Compound	Method	Remark	Result
P6₃mc indium nitride (101̄0)/Pnnm indium monosulfide (101) interface	r2SCAN+rVV10	-	work of separation per unit area 1.38 J/m2; shortest nearest-neighbor distance across the interface 2.18 Å; interfacial dipole -0.995 eV
Fm3̄m aluminum(100)/C2/c Ba₂ZnO₃(001) interface	r2SCAN+rVV10	this method failed a lab check: work of separation	work of separation per unit area 1.23 J/m2
P6₃/mmc Ti₂AlC(0001)/4H silicon carbide (0001)A interface	r2SCAN+rVV10	this method failed a lab check: work of separation	work of separation per unit area 5.38 J/m2
Pm3̄m SrHg(110)/Pnma calcium stannate (001) interface	r2SCAN+rVV10	this method failed a lab check: work of separation	work of separation per unit area 1.94 J/m2